Computed values

According to r²SCAN+rVV10, Nb12.8Ta8.9Ti8O70.3 glass (remark: a learned potential made the glass) has a high-frequency dielectric constant of 4.62 and a static permittivity ε_s of 25.1.
At the r²SCAN+rVV10 level, amorphous Zn40Ga24Si21Sn15 oxide (remark: a learned potential made the glass; this method failed its lab check; its conductivities tend to be low) shows a κ_AF at 100 K of 0.416 W/m-K, a κ_AF at 150 K of 0.535 W/m-K, a κ_AF at 200 K of 0.611 W/m-K, a κ_AF at 250 K of 0.663 W/m-K, a κ_AF at 400 K of 0.744 W/m-K and a κ_AF at 500 K of 0.770 W/m-K.
According to r²SCAN+rVV10, In29.6W6.5O63.9 glass (remark: a learned potential made the glass; this method failed its lab check; its conductivities tend to be low) has a κ_AF at 600 K of 0.822 W/m-K.
According to r²SCAN+rVV10, Hf18.9Sr11.1Zr7O63 glass (remark: a learned potential made the glass) has a high-frequency dielectric constant of 3.92 and a static permittivity ε_s of 16.9.
According to r²SCAN+rVV10, Ta26.3Y3.2O70.5 glass (remark: a learned potential made the glass; this method failed its lab check; its conductivities tend to be low) has a thermal conductivity (Allen-Feldman, 300 K) of 0.701 W/m-K and a 300 K thermal diffusivity of 0.318 mm²/s.
At the r²SCAN+rVV10 level, GeSiS glass (atomic ratio Ge:Si:S = 43:21:36) (remark: a learned potential made the glass; this method failed its lab check; its conductivities tend to be low) shows a κ_AF at 100 K of 0.226 W/m-K, a κ_AF at 150 K of 0.255 W/m-K, a κ_AF at 200 K of 0.269 W/m-K, a κ_AF at 250 K of 0.276 W/m-K, a κ_AF at 400 K of 0.285 W/m-K and a κ_AF at 500 K of 0.287 W/m-K.
At the r²SCAN+rVV10 level, amorphous Al43B31Si18Ba8 oxynitride with 34% N (remark: a learned potential made the glass) shows a phonon heat capacity C_v(100 K) in the harmonic approximation of 0.223 J/(g K), a phonon heat capacity C_v(150 K) in the harmonic approximation of 0.359 J/(g K), a phonon heat capacity C_v(200 K) in the harmonic approximation of 0.480 J/(g K), a phonon heat capacity C_v(250 K) in the harmonic approximation of 0.584 J/(g K), a phonon heat capacity C_v(300 K) in the harmonic approximation of 0.670 J/(g K) and a phonon heat capacity C_v(400 K) in the harmonic approximation of 0.799 J/(g K).
According to r²SCAN+rVV10, Al–O–N glass (44.8 at.% Al, 31.5 at.% O and 23.8 at.% N) (remark: a learned potential made the glass; this method failed its lab check; its conductivities tend to be low) has a thermal conductivity (Allen-Feldman, 300 K) of 1.60 W/m-K and a 300 K thermal diffusivity of 0.669 mm²/s.